| formula | case | method | remark | relative site energy versus the average O site (q = +1) [eV] |
|---|---|---|---|---|
| interstitial H in amorphous In-Al-Zn oxide (In:Al:Zn = 3:1:2) | mean over O sites bonded to 2 Al + 1 Zn | r2SCAN meta-GGA | a learned potential made the glass; not checked against measurements | 0.54 |